Task: estimate the hybrid DFT (HSE06) result for a regular Si atom (as a self-trapping site) near the interface of SiO2 on Si3N4 (5.4 Å into the amorphous Si3N4 from interface 1, at a site bonded to 4 N) (remark: one site in one model; the glass itself may hold the carrier; the carrier is trapped on other atoms nearby; not converged with the cell's size; this method missed its lab check).
Answer: thermodynamic transition level ε(-1/-2) relative to the valence band maximum of amorphous Si₃N₄ 4.04 eV, E_CBM(a-Si₃N₄) − ε(-1/-2) 0.41 eV, thermodynamic transition level ε(-1/-2) relative to the valence band maximum of amorphous SiO₂ 6.45 eV and E_CBM(a-SiO₂) − ε(-1/-2) 1.02 eV